Simulation summary

Compound & Space group & Functional & Result \\
\hline
orthorhombic NbAlMg2O6 & Pna21 & DFT-r2SCAN & magnetic moment 0.00 μB per atom \\
monoclinic InPt2Pd2(20-1) & C2/c & DFT-r2SCAN & surface energy 1.33 J/m² \\
Ti2SiC MAX phase & - & PBEsol+DMFT at 600 K with a fixed double counting & magnetic ions' share of the states at the poorer edge of the gap by DMFT, taken as 0 if there is no gap or a wide band sets it 0.00 % \\
tetragonal Hg2GeBi4 & P-42m & r²SCAN+rVV10 & volume 33.4 Å³ per atom \\